First-principles data

Formula & Case & Theory & Remark & Result \\
\hline
an isolated pair of neutral Se and Ir atoms & lowest electronic state found, classical scattering by the repulsive part of the potential, Ir striking Se at rest, by laboratory energy & scalar-relativistic r2SCAN & not checked against measurements & nuclear stopping cross section (at 343 eV) 668 eV Å²; nuclear stopping cross section (at 1030 eV) 1330 eV Å²; nuclear stopping cross section (at 3434 eV) 2530 eV Å²; nuclear stopping cross section (at 10302 eV) 4210 eV Å² \\
single gas-phase pair of neutral In and Cs atoms & lowest electronic state found, classical scattering by the repulsive part of the potential, Cs striking In at rest, by laboratory energy & scalar-relativistic r2SCAN & not checked against measurements & nuclear stopping cross section (at 216 eV) 636 eV Å²; nuclear stopping cross section (at 647 eV) 1200 eV Å²; nuclear stopping cross section (at 2158 eV) 2260 eV Å²; nuclear stopping cross section (at 6473 eV) 3630 eV Å² \\
single gas-phase pair of neutral Pd and Os atoms & lowest electronic state found, classical scattering by the repulsive part of the potential, Os striking Pd at rest, by laboratory energy & scalar-relativistic r2SCAN & not checked against measurements & nuclear stopping cross section (at 279 eV) 637 eV Å²; nuclear stopping cross section (at 836 eV) 1290 eV Å²; nuclear stopping cross section (at 2788 eV) 2570 eV Å²; nuclear stopping cross section (at 8363 eV) 4390 eV Å² \\
single gas-phase pair of neutral As and Au atoms & lowest electronic state found, classical scattering by the repulsive part of the potential, As striking Au at rest, by laboratory energy & scalar-relativistic r2SCAN & not checked against measurements & nuclear stopping cross section (at 138 eV) 264 eV Å²; nuclear stopping cross section (at 414 eV) 523 eV Å²; nuclear stopping cross section (at 1380 eV) 990 eV Å²; nuclear stopping cross section (at 4141 eV) 1640 eV Å² \\
single gas-phase pair of neutral Al and Tc atoms & lowest electronic state found, classical scattering by the repulsive part of the potential, Al striking Tc at rest, by laboratory energy & scalar-relativistic r2SCAN & not checked against measurements & nuclear stopping cross section (at 128 eV) 158 eV Å²; nuclear stopping cross section (at 383 eV) 282 eV Å²; nuclear stopping cross section (at 1276 eV) 459 eV Å²; nuclear stopping cross section (at 3827 eV) 657 eV Å² \\
an isolated pair of neutral He and Br atoms & lowest electronic state found, classical scattering by the repulsive part of the potential, He striking Br at rest, by laboratory energy & scalar-relativistic r2SCAN & not checked against measurements & nuclear stopping cross section (at 105 eV) 13.9 eV Å²; nuclear stopping cross section (at 315 eV) 20.4 eV Å²; nuclear stopping cross section (at 1050 eV) 25.1 eV Å²; nuclear stopping cross section (at 3150 eV) 26.9 eV Å² \\
single gas-phase pair of neutral Fe and Cs atoms & lowest electronic state found, classical scattering by the repulsive part of the potential, Fe striking Cs at rest, by laboratory energy & scalar-relativistic r2SCAN & not checked against measurements & nuclear stopping cross section (at 142 eV) 258 eV Å²; nuclear stopping cross section (at 426 eV) 490 eV Å²; nuclear stopping cross section (at 1420 eV) 899 eV Å²; nuclear stopping cross section (at 4261 eV) 1420 eV Å² \\
single gas-phase pair of neutral Co and Hg atoms & lowest electronic state found, classical scattering by the repulsive part of the potential, Co striking Hg at rest, by laboratory energy & scalar-relativistic r2SCAN & not checked against measurements & nuclear stopping cross section (at 129 eV) 210 eV Å²; nuclear stopping cross section (at 388 eV) 395 eV Å²; nuclear stopping cross section (at 1294 eV) 742 eV Å²; nuclear stopping cross section (at 3881 eV) 1240 eV Å² \\
an isolated pair of neutral Sn and Ir atoms & lowest electronic state found, classical scattering by the repulsive part of the potential, Ir striking Sn at rest, by laboratory energy & scalar-relativistic r2SCAN & not checked against measurements & nuclear stopping cross section (at 262 eV) 691 eV Å²; nuclear stopping cross section (at 786 eV) 1370 eV Å²; nuclear stopping cross section (at 2619 eV) 2640 eV Å²; nuclear stopping cross section (at 7858 eV) 4470 eV Å² \\
an isolated pair of neutral Rb and Sr atoms & lowest electronic state found, classical scattering by the repulsive part of the potential, Rb striking Sr at rest, by laboratory energy & scalar-relativistic r2SCAN & not checked against measurements & nuclear stopping cross section (at 198 eV) 526 eV Å²; nuclear stopping cross section (at 593 eV) 921 eV Å²; nuclear stopping cross section (at 1975 eV) 1550 eV Å²; nuclear stopping cross section (at 5926 eV) 2440 eV Å² \\
single gas-phase pair of neutral Cr and Ni atoms & lowest electronic state found, classical scattering by the repulsive part of the potential, Cr striking Ni at rest, by laboratory energy & scalar-relativistic r2SCAN & not checked against measurements & nuclear stopping cross section (at 189 eV) 285 eV Å²; nuclear stopping cross section (at 566 eV) 532 eV Å²; nuclear stopping cross section (at 1886 eV) 963 eV Å²; nuclear stopping cross section (at 5658 eV) 1530 eV Å² \\
an isolated pair of neutral N and P atoms & lowest electronic state found, classical scattering by the repulsive part of the potential, P striking N at rest, by laboratory energy & scalar-relativistic r2SCAN & not checked against measurements & nuclear stopping cross section (at 321 eV) 277 eV Å²; nuclear stopping cross section (at 963 eV) 430 eV Å²; nuclear stopping cross section (at 3211 eV) 590 eV Å²; nuclear stopping cross section (at 9634 eV) 683 eV Å² \\
single gas-phase pair of neutral Cu and Pd atoms & lowest electronic state found, classical scattering by the repulsive part of the potential, Cu striking Pd at rest, by laboratory energy & scalar-relativistic r2SCAN & not checked against measurements & nuclear stopping cross section (at 160 eV) 305 eV Å²; nuclear stopping cross section (at 479 eV) 579 eV Å²; nuclear stopping cross section (at 1597 eV) 1060 eV Å²; nuclear stopping cross section (at 4791 eV) 1750 eV Å² \\
single gas-phase pair of neutral La and W atoms & lowest electronic state found, classical scattering by the repulsive part of the potential, W striking La at rest, by laboratory energy & scalar-relativistic r2SCAN & not checked against measurements & nuclear stopping cross section (at 232 eV) 624 eV Å²; nuclear stopping cross section (at 697 eV) 1260 eV Å²; nuclear stopping cross section (at 2323 eV) 2470 eV Å²; nuclear stopping cross section (at 6970 eV) 4190 eV Å² \\
single gas-phase pair of neutral Ca and Ge atoms & lowest electronic state found, classical scattering by the repulsive part of the potential, Ca striking Ge at rest, by laboratory energy & scalar-relativistic r2SCAN & not checked against measurements & nuclear stopping cross section (at 155 eV) 269 eV Å²; nuclear stopping cross section (at 466 eV) 472 eV Å²; nuclear stopping cross section (at 1552 eV) 776 eV Å²; nuclear stopping cross section (at 4655 eV) 1160 eV Å² \\
single gas-phase pair of neutral Fe and Se atoms & lowest electronic state found, classical scattering by the repulsive part of the potential, Se striking Fe at rest, by laboratory energy & scalar-relativistic r2SCAN & not checked against measurements & nuclear stopping cross section (at 241 eV) 430 eV Å²; nuclear stopping cross section (at 724 eV) 816 eV Å²; nuclear stopping cross section (at 2414 eV) 1450 eV Å²; nuclear stopping cross section (at 7242 eV) 2180 eV Å² \\